Computed values

polar orthorhombic Hf₀.₅Zr₀.₅O₂ (space group 29) with cation-site Ca at 3.12% and compensating O vacancies on 1.56% of the O sublattice ((111) film at +1% biaxial strain, one quasi-random Zr16Hf15CaO63 cell, single domain, axis 1 the long one and 3 along the polarization as counted from fluorite) was studied in r2SCAN+rVV10 (remark: not checked against measurements), where its piezoelectric constant d33,f of a clamped film (along its normal) equals -1.31 pm/V.

wurtzite AlN with 8.33% Mg and 8.33% Zr on the cation sublattice ((0001) film at +2% biaxial strain, one quasi-random Al40Mg4Zr4N48 cell, single domain) was studied in DFT (LDA) (remark: the same calculation in r2SCAN+rVV10 missed its lab check), where its piezoelectric constant d33,f of a clamped film (along its normal) equals 11.82 pm/V.

polar orthorhombic (Pca21) Hf0.5Zr0.5O2 with Mg on 3.12% of the cation sites and compensating vacancies on 1.56% of the O sites ((111) film at +1% biaxial strain, one quasi-random Zr16Hf15MgO63 cell, single domain, axis 1 the long one and 3 along the polarization as counted from fluorite) was studied in DFT (LDA) (remark: not checked against measurements), where its piezoelectric constant d33,f of a clamped film (along its normal) equals -0.27 pm/V.

wurtzite AlN with Mg on 16.7% of the cation sites and Hf on 16.7% of the cation sites ((0001) film at +2% biaxial strain, one quasi-random Al32Mg8Hf8N48 cell, single domain) was studied in DFT-PBEsol (remark: the same calculation in r2SCAN+rVV10 missed its lab check), where its piezoelectric constant d33,f of a clamped film (along its normal) equals 21.11 pm/V.